Relaxed structures from a DFT study of Be on Si's site next to interstitial O in SiC (P63mc)

They can include metastable forms and reference structures, such as a clean host or a free molecule. Learned potentials proposed many of the starting structures, and made any amorphous part.

A periodic cell (BeC200OSi199, charge -2), relaxed in r2SCAN:
401
Lattice="15.3894 0 0 -7.6947 13.3276 0 0 0 20.1543" pbc="T T T"
Si 1.538 2.66 0.003
Si 4.617 2.66 0.003
Si 7.694 2.659 0.001
Si 13.85 2.659 0.001
Si -0.006 5.331 0.001
Si 3.078 5.33 0.001
Si 6.161 5.331 0.001
Si -1.553 7.999 -0.001
Si 1.534 7.997 0.002
Si 4.621 7.997 0.002
Si 7.708 7.999 -0.001
Si -3.079 10.656 0.017
Si -0.009 10.661 0.005
Si 3.078 10.66 0.003
Si 6.164 10.661 0.005
Si 9.234 10.656 0.017
Si -4.617 13.312 0.007
Si -1.541 13.316 0.004
Si 1.537 13.323 0
Si 4.618 13.323 0
Si 7.697 13.316 0.004
C 10.772 7.866 1.72
C -3.067 10.671 1.85
C 9.222 10.671 1.85
C 0.003 0.001 1.891
C 6.152 0.001 1.891
C -1.536 2.66 1.888
C 1.539 2.666 1.89
C 4.616 2.666 1.89
C 7.691 2.66 1.888
C 10.772 2.659 1.886
C -0.002 5.332 1.888
C 3.078 5.332 1.889
C 6.157 5.332 1.888
C 9.226 5.312 1.881
C 12.319 5.312 1.881
C -1.547 7.999 1.885
C 1.536 7.996 1.889
C 4.619 7.996 1.889
C 7.702 7.999 1.885
C -0.002 10.657 1.893
C 3.078 10.659 1.891
C 6.158 10.657 1.893
C -4.617 13.325 1.894
C 1.538 13.325 1.889
C 4.617 13.325 1.889
Be -4.617 9.681 2.164
Si 0.001 1.769 2.516
Si 3.078 1.765 2.518
Si 6.155 1.769 2.516
Si 9.232 1.775 2.515
Si 12.312 1.775 2.515
Si -1.545 4.441 2.514
Si 1.536 4.444 2.517
Si 4.619 4.444 2.517
Si 7.7 4.441 2.514
Si 10.772 4.444 2.51
Si -3.122 7.124 2.477
Si -0.017 7.117 2.515
Si 3.078 7.112 2.517
Si 6.172 7.117 2.515
Si 9.278 7.124 2.477
Si -1.597 9.789 2.504
Si 1.53 9.776 2.516
Si 4.625 9.776 2.516
Si 7.752 9.789 2.504
Si -6.146 12.388 2.504
Si -3.089 12.388 2.504
Si -0.009 12.434 2.514
Si 3.078 12.437 2.516
Si 6.164 12.434 2.514
O -4.617 9.161 3.607
C -0.006 1.791 4.416
C 3.078 1.787 4.417
C 6.161 1.791 4.416
C 9.234 1.78 4.414
C 12.311 1.78 4.414
C -1.542 4.448 4.414
C 7.698 4.448 4.414
C 10.772 4.444 4.412
C 1.537 4.451 4.415
C 4.618 4.451 4.415
C -3.083 7.107 4.408
C -0.006 7.118 4.414
C 3.078 7.115 4.415
C 6.161 7.118 4.414
C 9.239 7.107 4.408
C -1.556 9.789 4.421
C 1.536 9.779 4.416
C 4.619 9.779 4.416
C 7.711 9.789 4.421
C 0.001 12.445 4.416
C 3.078 12.442 4.415
C 6.155 12.445 4.416
C -6.171 12.468 4.42
C -3.063 12.468 4.42
C -4.617 9.887 4.832
Si -0.004 0.016 5.034
Si 3.078 0.004 5.031
Si 6.159 0.016 5.034
Si 9.232 0.003 5.034
Si 12.313 0.003 5.034
Si -1.542 2.676 5.033
Si 1.537 2.672 5.033
Si 4.618 2.672 5.033
Si 7.697 2.676 5.033
Si 10.772 2.673 5.033
Si -3.083 5.347 5.032
Si -0.007 5.341 5.031
Si 3.078 5.338 5.033
Si 6.162 5.341 5.031
Si 9.238 5.347 5.032
Si -4.617 8.037 5.027
Si -1.563 8.005 5.025
Si 1.533 8.001 5.032
Si 4.622 8.001 5.032
Si 7.718 8.005 5.025
Si -0.011 10.665 5.033
Si 3.078 10.664 5.034
Si 6.166 10.665 5.033
Si -3.034 10.728 5.125
Si 9.189 10.728 5.125
C -0.006 0.009 6.934
C 3.078 0.008 6.933
C 6.161 0.009 6.934
C 9.234 0.004 6.928
C 12.311 0.004 6.928
C -1.541 2.67 6.928
C 1.538 2.672 6.928
C 4.618 2.672 6.928
C 7.696 2.67 6.928
C 10.772 2.667 6.928
C -0.002 5.337 6.926
C 3.078 5.336 6.926
C 6.158 5.337 6.926
C 9.235 5.329 6.932
C 12.31 5.329 6.932
C -1.545 8.002 6.927
C 1.537 8.001 6.927
C 4.618 8.001 6.927
C 7.7 8.002 6.927
C 0 10.669 6.932
C 3.078 10.666 6.927
C 6.155 10.669 6.932
C 10.772 7.962 6.975
C -3.054 10.692 7.004
C 9.209 10.692 7.004
Si 1.537 0.893 7.557
Si 4.618 0.893 7.557
Si 7.696 0.895 7.557
Si 10.772 0.892 7.555
Si 13.849 0.895 7.557
Si -0.002 3.56 7.553
Si 3.078 3.559 7.554
Si 6.157 3.56 7.553
Si 9.234 3.559 7.555
Si 12.311 3.559 7.555
Si -1.546 6.226 7.553
Si 1.536 6.224 7.553
Si 4.619 6.224 7.553
Si 7.701 6.226 7.553
Si 10.772 6.214 7.576
Si -3.089 8.883 7.566
Si -0.007 8.89 7.553
Si 3.078 8.888 7.553
Si 6.162 8.89 7.553
Si 9.245 8.883 7.566
Si -4.617 11.564 7.585
Si -1.526 11.566 7.591
Si 1.539 11.553 7.555
Si 4.616 11.553 7.555
Si 7.681 11.566 7.591
C 1.537 0.892 9.458
C 4.618 0.892 9.458
C 7.697 0.893 9.456
C 10.772 0.89 9.454
C 13.848 0.893 9.456
C -0.001 3.557 9.453
C 3.078 3.557 9.453
C 6.156 3.557 9.453
C 9.233 3.554 9.455
C 12.312 3.554 9.455
C -1.541 6.222 9.454
C 1.538 6.222 9.452
C 4.617 6.222 9.452
C 7.696 6.222 9.454
C 10.772 6.208 9.474
C -3.077 8.888 9.468
C -0.001 8.889 9.455
C 3.078 8.887 9.452
C 6.156 8.889 9.455
C 9.232 8.888 9.468
C -4.617 11.559 9.477
C -1.527 11.561 9.48
C 1.541 11.553 9.455
C 4.615 11.553 9.455
C 7.682 11.561 9.48
Si -0.004 0.007 10.085
Si 3.078 0.005 10.084
Si 6.159 0.007 10.085
Si 9.234 0.002 10.076
Si 12.31 0.002 10.076
Si -1.54 2.668 10.075
Si 1.538 2.669 10.075
Si 4.617 2.669 10.075
Si 7.695 2.668 10.075
Si 10.772 2.667 10.075
Si -3.078 5.329 10.08
Si -0.002 5.334 10.073
Si 3.078 5.334 10.073
Si 6.157 5.334 10.073
Si 9.233 5.329 10.08
Si -1.54 7.999 10.078
Si 1.538 7.999 10.073
Si 4.618 7.999 10.073
Si 7.696 7.999 10.078
Si 10.772 7.994 10.078
Si -3.075 10.665 10.084
Si 0.004 10.664 10.084
Si 3.078 10.664 10.075
Si 6.151 10.664 10.084
Si 9.23 10.665 10.084
C -0.001 0.004 11.972
C 3.078 0.005 11.971
C 6.156 0.004 11.972
C 9.234 0 11.966
C 12.311 0 11.966
C -1.538 2.666 11.965
C 1.539 2.668 11.966
C 4.616 2.668 11.966
C 7.694 2.666 11.965
C 10.772 2.665 11.965
C -3.075 5.329 11.969
C 0.001 5.332 11.964
C 3.078 5.332 11.964
C 6.154 5.332 11.964
C 9.23 5.329 11.969
C -4.617 7.996 11.969
C -1.537 7.996 11.967
C 1.54 7.997 11.965
C 4.616 7.997 11.965
C 7.692 7.996 11.967
C -6.158 10.664 11.972
C -3.077 10.664 11.972
C 0.003 10.662 11.972
C 3.078 10.662 11.966
C 6.152 10.662 11.972
Si 0 1.779 12.599
Si 3.078 1.78 12.599
Si 6.155 1.779 12.599
Si 9.233 1.777 12.596
Si 12.312 1.777 12.596
Si -1.537 4.442 12.595
Si 1.539 4.444 12.596
Si 4.616 4.444 12.596
Si 7.692 4.442 12.595
Si 10.772 4.442 12.595
Si -3.077 7.108 12.596
Si 0.001 7.108 12.596
Si 3.078 7.109 12.596
Si 6.155 7.108 12.596
Si 9.233 7.108 12.596
Si -4.617 9.773 12.598
Si -1.538 9.773 12.599
Si 1.54 9.773 12.599
Si 4.615 9.773 12.599
Si 7.694 9.773 12.599
Si -6.156 12.441 12.6
Si -3.078 12.441 12.6
Si 0 12.44 12.599
Si 3.078 12.439 12.597
Si 6.155 12.44 12.599
C 0.001 1.777 14.492
C 3.078 1.778 14.493
C 6.154 1.777 14.492
C 9.232 1.775 14.491
C 12.312 1.775 14.491
C -1.534 4.439 14.487
C 1.54 4.442 14.491
C 4.615 4.442 14.491
C 7.69 4.439 14.487
C 10.772 4.44 14.487
C -3.076 7.105 14.487
C 0.002 7.106 14.489
C 3.078 7.107 14.491
C 6.153 7.106 14.489
C 9.231 7.105 14.487
C -4.617 9.772 14.488
C -1.538 9.772 14.49
C 1.54 9.771 14.492
C 4.615 9.771 14.492
C 7.693 9.772 14.49
C -6.156 12.44 14.491
C -3.078 12.44 14.491
C 0 12.438 14.492
C 3.078 12.438 14.492
C 6.156 12.438 14.492
Si 0.001 0 15.117
Si 3.078 -0.001 15.119
Si 6.154 0 15.117
Si -1.537 2.664 15.116
Si 1.539 2.665 15.119
Si 4.616 2.665 15.119
Si 7.692 2.664 15.116
Si 10.772 2.664 15.115
Si -3.074 5.327 15.107
Si 0.001 5.329 15.116
Si 3.078 5.33 15.117
Si 6.154 5.329 15.116
Si 9.229 5.327 15.107
Si -1.538 7.994 15.114
Si 1.539 7.995 15.117
Si 4.616 7.995 15.117
Si 7.693 7.994 15.114
Si 10.772 7.994 15.112
Si -6.155 10.661 15.115
Si -3.079 10.661 15.115
Si 0 10.659 15.116
Si 3.078 10.66 15.119
Si 6.155 10.659 15.116
Si 1.538 13.326 15.118
Si 4.617 13.326 15.118
C 0.001 -0.001 17
C 6.155 -0.001 17
C -1.537 2.661 17.002
C 1.539 2.663 17.005
C 4.616 2.663 17.005
C 7.692 2.661 17.002
C 10.772 2.661 17
C -3.07 5.321 16.984
C 0.001 5.328 17.003
C 3.078 5.329 17.005
C 6.154 5.328 17.003
C 9.226 5.321 16.984
C -1.536 7.992 16.994
C 1.539 7.994 17.004
C 4.616 7.994 17.004
C 7.691 7.992 16.994
C 10.772 7.988 16.989
C -3.077 10.661 16.994
C 0.002 10.659 16.999
C 3.078 10.66 17.005
C 6.154 10.659 16.999
C 9.233 10.661 16.994
C -4.617 13.326 17.002
C 1.538 13.324 17.004
C 4.617 13.324 17.004
Si 1.54 0.884 17.64
Si 4.615 0.884 17.64
Si 7.692 0.884 17.638
Si 10.772 0.885 17.637
Si 13.853 0.884 17.638
Si 9.232 3.55 17.633
Si 12.313 3.55 17.633
Si 0 3.551 17.638
Si 3.078 3.551 17.639
Si 6.155 3.551 17.638
Si -1.541 6.217 17.633
Si 1.538 6.218 17.638
Si 4.617 6.218 17.638
Si 7.696 6.217 17.633
Si 10.772 6.199 17.606
Si -3.077 8.882 17.628
Si -0.003 8.883 17.637
Si 3.078 8.882 17.638
Si 6.158 8.883 17.637
Si 9.232 8.882 17.628
Si -4.617 11.546 17.639
Si -1.539 11.548 17.634
Si 1.537 11.546 17.639
Si 4.618 11.546 17.639
Si 7.694 11.548 17.634
C 1.539 0.885 19.531
C 4.616 0.885 19.531
C 7.693 0.884 19.529
C 10.772 0.883 19.529
C 13.852 0.884 19.529
C 9.23 3.543 19.523
C 12.314 3.543 19.523
C 0 3.551 19.531
C 3.078 3.552 19.532
C 6.155 3.551 19.531
C -1.541 6.215 19.525
C 1.538 6.217 19.53
C 4.617 6.217 19.53
C 7.697 6.215 19.525
C 10.772 6.174 19.462
C -3.076 8.879 19.5
C -0.001 8.882 19.528
C 3.078 8.882 19.531
C 6.157 8.882 19.528
C 9.231 8.879 19.5
C -4.617 11.548 19.518
C -1.534 11.55 19.511
C 1.539 11.546 19.531
C 4.617 11.546 19.531
C 7.69 11.55 19.511
Si 9.241 5.324 20.146
Si 12.303 5.324 20.146
Si 10.772 7.953 20.099
Si 10.772 2.661 20.152

A periodic cell (BeC200OSi199), relaxed in HSEsol:
401
Lattice="15.3109 0 0 -7.6554 13.2596 0 0 0 20.0429" pbc="T T T"
Si 6.118 0.009 0.002
Si 9.186 0.011 0
Si 12.254 0.009 0.002
Si -1.518 2.658 0.004
Si 4.579 2.658 0.004
Si 7.65 2.657 -0.002
Si 10.722 2.657 -0.002
Si 9.186 5.303 -0.001
Si -4.592 7.954 -0.002
Si 7.653 7.954 -0.002
Si -3.065 10.611 -0.002
Si 6.126 10.611 -0.002
Si 9.186 10.603 -0.001
Si -7.651 13.256 0.005
Si -4.598 13.256 0.005
Si 1.531 2.653 0.057
C 0.088 5.469 1.767
C 2.973 5.469 1.767
C 6.117 0.01 1.882
C 9.186 0.015 1.879
C 12.255 0.01 1.882
C 1.53 2.467 1.903
C -1.496 2.646 1.885
C 4.557 2.646 1.885
C 7.644 2.658 1.878
C 10.728 2.658 1.878
O 1.531 4.979 1.863
C -2.996 5.306 1.873
C 6.058 5.306 1.873
C 9.186 5.301 1.879
C 7.649 7.943 1.878
C 10.723 7.943 1.878
C -1.534 7.977 1.872
C 1.531 8.023 1.871
C 4.595 7.977 1.872
C -3.06 10.597 1.878
C -0.006 10.633 1.878
C 3.067 10.633 1.878
C 6.121 10.597 1.878
C 9.186 10.585 1.879
C -4.578 13.207 1.883
C 7.639 13.207 1.883
Si 0.011 1.699 2.524
Si 3.05 1.699 2.524
Si 6.109 1.778 2.509
Si 9.186 1.782 2.506
Si 12.263 1.778 2.509
Si -1.445 4.408 2.51
Si 4.506 4.409 2.51
Si 7.63 4.422 2.503
Si 10.742 4.422 2.503
Si -3.047 7.074 2.506
Si 6.109 7.074 2.506
Si 9.186 7.067 2.505
Si 0.011 7.168 2.518
Si 3.051 7.168 2.518
Si -4.59 9.712 2.506
Si -1.531 9.738 2.507
Si 4.593 9.738 2.507
Si 7.651 9.712 2.506
Si 1.531 9.772 2.507
Si -6.125 12.35 2.509
Si -3.056 12.357 2.51
Si -0.004 12.396 2.507
Si 3.065 12.396 2.507
Si 6.117 12.357 2.51
Be 1.53 3.87 2.864
C -0.001 1.738 4.414
C 3.063 1.738 4.414
C 6.119 1.769 4.393
C 9.186 1.774 4.391
C 12.253 1.769 4.393
C -1.509 4.416 4.387
C 4.57 4.416 4.387
C 7.646 4.422 4.387
C 10.726 4.422 4.387
C -3.055 7.069 4.39
C 0.01 7.068 4.393
C 3.051 7.068 4.393
C 6.116 7.069 4.389
C 9.186 7.068 4.389
C -4.591 9.715 4.392
C -1.526 9.719 4.392
C 1.531 9.733 4.393
C 4.587 9.719 4.392
C 7.652 9.715 4.392
C -6.125 12.359 4.397
C -3.058 12.363 4.396
C -0.001 12.381 4.392
C 3.062 12.381 4.392
C 6.119 12.363 4.396
C 1.531 4.353 4.495
Si 6.121 -0.001 5.012
Si 9.186 0.005 5.011
Si 12.251 -0.001 5.012
Si -1.52 2.642 5.014
Si 4.581 2.642 5.014
Si 7.651 2.653 5.009
Si 10.721 2.653 5.009
Si -3.048 5.3 5.004
Si 0.029 5.281 5.015
Si 3.032 5.281 5.015
Si 6.109 5.3 5.004
Si 9.186 5.301 5.005
Si -4.591 7.949 5.01
Si 7.652 7.949 5.01
Si -1.525 7.95 5.015
Si 1.531 7.962 5.018
Si 4.586 7.95 5.015
Si -3.06 10.599 5.014
Si -0.001 10.613 5.013
Si 3.062 10.613 5.013
Si 6.121 10.599 5.014
Si 9.186 10.596 5.013
Si -4.592 13.239 5.022
Si 7.653 13.239 5.022
Si 1.531 2.614 5.071
C 9.186 0.001 6.89
C -1.528 2.649 6.894
C 1.531 2.619 6.938
C 4.59 2.649 6.894
C 7.653 2.651 6.889
C 10.719 2.651 6.889
C -3.057 5.299 6.886
C -0.002 5.303 6.9
C 3.063 5.303 6.9
C 6.118 5.299 6.886
C 9.186 5.299 6.885
C 7.653 7.949 6.889
C 10.719 7.949 6.889
C -1.529 7.952 6.892
C 1.531 7.957 6.895
C 4.59 7.952 6.892
C -3.061 10.6 6.893
C -0.001 10.608 6.892
C 3.062 10.608 6.892
C 6.122 10.6 6.893
C 9.186 10.597 6.893
C -4.594 13.244 6.902
C 7.655 13.244 6.902
C -1.533 13.258 6.892
C 4.594 13.258 6.892
Si 1.531 0.861 7.541
Si 4.59 0.879 7.52
Si 7.654 0.883 7.517
Si 10.718 0.883 7.517
Si 13.782 0.879 7.52
Si 0.003 3.531 7.527
Si 3.059 3.531 7.527
Si 6.12 3.533 7.516
Si 9.186 3.533 7.515
Si 12.251 3.533 7.516
Si -1.528 6.184 7.52
Si 1.531 6.185 7.521
Si 4.589 6.184 7.52
Si 7.653 6.181 7.512
Si 10.719 6.181 7.512
Si -3.061 8.834 7.518
Si -0.001 8.84 7.519
Si 3.062 8.84 7.519
Si 6.122 8.834 7.518
Si 9.186 8.831 7.517
Si -4.593 11.48 7.523
Si -1.533 11.49 7.518
Si 1.531 11.493 7.517
Si 4.594 11.49 7.518
Si 7.654 11.48 7.523
C 1.531 0.871 9.421
C 4.591 0.881 9.406
C 7.654 0.883 9.402
C 10.718 0.883 9.402
C 13.781 0.881 9.406
C -0.001 3.534 9.41
C 3.062 3.534 9.41
C 6.123 3.534 9.402
C 9.186 3.533 9.4
C 12.249 3.534 9.402
C -1.533 6.187 9.405
C 1.531 6.188 9.407
C 4.594 6.187 9.405
C 7.654 6.184 9.399
C 10.718 6.184 9.399
C -3.063 8.836 9.403
C -0.001 8.84 9.403
C 3.062 8.84 9.403
C 6.124 8.836 9.403
C 9.186 8.834 9.402
C -4.594 11.485 9.407
C -1.533 11.491 9.403
C 1.531 11.492 9.402
C 4.594 11.491 9.403
C 7.655 11.485 9.407
Si 6.123 -0.001 10.022
Si 9.186 0 10.021
Si 12.249 -0.001 10.022
Si -1.531 2.65 10.024
Si 1.531 2.646 10.025
Si 4.592 2.65 10.024
Si 7.654 2.651 10.02
Si 10.718 2.651 10.02
Si -0.001 5.303 10.023
Si 3.062 5.303 10.023
Si 6.124 5.302 10.021
Si 9.186 5.301 10.018
Si 12.248 5.302 10.021
Si -1.532 7.954 10.021
Si 1.531 7.956 10.021
Si 4.593 7.954 10.021
Si 7.655 7.952 10.019
Si 10.717 7.952 10.019
Si -3.062 10.604 10.022
Si -0.001 10.608 10.02
Si 3.062 10.608 10.02
Si 6.123 10.604 10.022
Si 9.186 10.602 10.024
Si -4.593 13.253 10.029
Si 7.654 13.253 10.029
C 6.124 0.001 11.902
C 9.186 0.001 11.9
C 12.248 0.001 11.902
C -1.532 2.651 11.903
C 1.531 2.65 11.904
C 4.593 2.651 11.903
C 7.655 2.652 11.9
C 10.717 2.652 11.9
C -3.063 5.303 11.9
C -0.001 5.304 11.902
C 3.062 5.304 11.902
C 6.124 5.303 11.9
C 9.186 5.304 11.898
C -4.594 7.955 11.899
C -1.532 7.957 11.9
C 1.531 7.958 11.9
C 4.593 7.957 11.9
C 7.655 7.955 11.899
C -3.062 10.607 11.902
C -0.001 10.61 11.899
C 3.062 10.61 11.899
C 6.124 10.607 11.902
C 9.186 10.606 11.903
C -4.592 13.257 11.907
C 7.654 13.257 11.907
Si -0.001 1.767 12.53
Si 3.062 1.767 12.53
Si 6.124 1.769 12.528
Si 9.186 1.769 12.527
Si 12.248 1.769 12.528
Si -1.532 4.419 12.526
Si 1.531 4.419 12.526
Si 4.593 4.419 12.526
Si 7.656 4.42 12.525
Si 10.716 4.42 12.525
Si -3.063 7.072 12.525
Si 0 7.073 12.524
Si 3.061 7.073 12.524
Si 6.124 7.072 12.525
Si 9.186 7.071 12.525
Si -4.593 9.723 12.527
Si -1.531 9.725 12.525
Si 1.531 9.728 12.523
Si 4.592 9.725 12.525
Si 7.654 9.723 12.527
Si -6.125 12.374 12.53
Si -3.062 12.375 12.53
Si -0.001 12.378 12.527
Si 3.062 12.378 12.527
Si 6.123 12.375 12.53
C 0 1.769 14.415
C 3.061 1.769 14.415
C 6.123 1.771 14.414
C 9.186 1.771 14.413
C 12.249 1.771 14.414
C -1.532 4.421 14.41
C 1.531 4.421 14.411
C 4.594 4.421 14.41
C 7.656 4.421 14.41
C 10.716 4.421 14.41
C -3.063 7.074 14.41
C 0 7.075 14.409
C 3.061 7.075 14.409
C 6.124 7.074 14.41
C 9.186 7.073 14.411
C -4.593 9.724 14.413
C -1.531 9.729 14.409
C 1.531 9.732 14.406
C 4.592 9.729 14.409
C 7.654 9.724 14.413
C -6.125 12.376 14.415
C -3.062 12.378 14.414
C -0.001 12.381 14.412
C 3.062 12.381 14.412
C 6.123 12.378 14.414
Si 0 0.001 15.034
Si 3.061 0.001 15.034
Si 6.123 0.004 15.033
Si 9.186 0.005 15.031
Si 12.249 0.004 15.033
Si -1.53 2.654 15.033
Si 1.531 2.653 15.033
Si 4.591 2.654 15.033
Si 7.655 2.655 15.031
Si 10.717 2.655 15.031
Si -0.002 5.305 15.024
Si 3.063 5.305 15.024
Si 6.126 5.305 15.025
Si 9.186 5.305 15.03
Si 12.246 5.305 15.025
Si -4.594 7.956 15.03
Si -1.532 7.962 15.023
Si 1.531 7.966 15.019
Si 4.593 7.962 15.023
Si 7.655 7.956 15.03
Si -6.125 10.608 15.032
Si -3.063 10.61 15.03
Si -0.001 10.614 15.028
Si 3.062 10.614 15.028
Si 6.124 10.61 15.03
C 0 0.002 16.912
C 3.061 0.002 16.912
C 6.122 0.006 16.912
C 9.186 0.007 16.911
C 12.25 0.006 16.912
C -1.527 2.656 16.914
C 1.531 2.653 16.912
C 4.588 2.656 16.914
C 7.653 2.656 16.912
C 10.719 2.656 16.912
C -0.002 5.309 16.903
C 3.063 5.309 16.903
C 6.127 5.305 16.903
C 9.186 5.306 16.911
C 12.245 5.305 16.903
C -4.594 7.956 16.91
C -1.533 7.967 16.9
C 1.531 7.975 16.893
C 4.594 7.967 16.9
C 7.655 7.956 16.91
C -6.125 10.607 16.911
C -3.063 10.612 16.91
C -0.002 10.618 16.908
C 3.063 10.618 16.908
C 6.124 10.612 16.91
Si 1.531 0.885 17.546
Si 4.589 0.888 17.541
Si 7.653 0.889 17.538
Si 10.719 0.889 17.538
Si 13.783 0.888 17.541
Si 0.006 3.538 17.541
Si 3.055 3.538 17.541
Si 6.12 3.539 17.537
Si 9.186 3.538 17.538
Si 12.252 3.539 17.537
Si -1.54 6.2 17.512
Si 1.531 6.21 17.501
Si 4.601 6.2 17.512
Si 7.655 6.188 17.536
Si 10.717 6.188 17.536
Si -3.065 8.845 17.533
Si 6.126 8.845 17.533
Si 9.186 8.84 17.537
Si -0.002 8.851 17.528
Si 3.063 8.851 17.528
Si -4.595 11.493 17.538
Si -1.534 11.499 17.537
Si 1.531 11.5 17.536
Si 4.595 11.499 17.537
Si 7.656 11.493 17.538
C 1.531 0.889 19.426
C 4.585 0.89 19.426
C 7.652 0.89 19.424
C 10.72 0.89 19.424
C 13.787 0.89 19.426
C 6.116 3.539 19.424
C 9.186 3.537 19.424
C 12.256 3.539 19.424
C 0.01 3.553 19.435
C 3.051 3.553 19.435
C -1.548 6.211 19.389
C 1.531 6.23 19.37
C 4.609 6.211 19.389
C 7.653 6.185 19.425
C 10.719 6.185 19.425
C -3.066 8.845 19.419
C 6.127 8.845 19.419
C 9.186 8.835 19.423
C -0.004 8.857 19.415
C 3.065 8.857 19.415
C -4.596 11.49 19.422
C -1.536 11.501 19.423
C 1.531 11.502 19.422
C 4.597 11.501 19.423
C 7.657 11.49 19.422
Si -0.006 5.349 19.945
Si 3.068 5.349 19.945
Si -3.052 5.307 20.033
Si 6.113 5.307 20.033
Si -1.533 7.971 20.031
Si 1.531 7.985 20.027
Si 4.594 7.971 20.031
Si -0.004 10.624 20.041
Si 3.065 10.624 20.041
